Simulation summary

orthorhombic Ge4La5 (space group Pnma, no. 62) | r²SCAN | plasma energy ħω_p: 0.78 eV | rms electron group velocity at E_F: 1.57 ×10⁵ m/s | resistivity–mean free path product (ρλ): 148 ×10⁻¹⁶ Ω m² | minimum plasma frequency: 0.58 eV | largest principal value of ω_p: 0.87 eV | resistivity × MFP along the best axis: 127 ×10⁻¹⁶ Ω m²
tetragonal BrCl3GeTl2 (space group I4mm, no. 107) | r²SCAN+rVV10 | electron density-of-states effective mass: 1.2 m0 | conduction-band effective DOS at 300 K: 3.3e+19 per cm³ | energy difference between the first and second conduction bands: 0.00 eV | hole effective mass: 0.18 m0 | hole DOS mass m_dh: 0.47 m0 | valence-band effective DOS at 300 K: 8.1e+18 per cm³
triclinic AgKO7S2 (space group P-1, no. 2) | r²SCAN | energy spacing of the two uppermost valence bands: 0.00 eV
orthorhombic Cu2FePd3 (space group Cmmm, no. 65) | r²SCAN | plasma energy ħω_p: 4.68 eV | rms electron group velocity at E_F: 4.88 ×10⁵ m/s | resistivity–mean free path product (ρλ): 16.6 ×10⁻¹⁶ Ω m² | minimum plasma frequency: 4.43 eV | largest principal value of ω_p: 4.86 eV | resistivity × MFP along the best axis: 14.7 ×10⁻¹⁶ Ω m²
GaPSe4 (space group C2/c) | r²SCAN+rVV10 | formation energy per atom: -0.31 eV atom⁻¹
tetragonal Ge2MgTb2 (space group P4/mbm, no. 127) | r²SCAN | incompressibility: 79 GPa
hexagonal Cd3P3Pr (space group P63/mmc, no. 194) | r²SCAN | average electron effective mass: 0.56 m0
CuPt2F12 (space group P-1) | r²SCAN+U+rVV10 | formation energy per atom: -1.46 eV atom⁻¹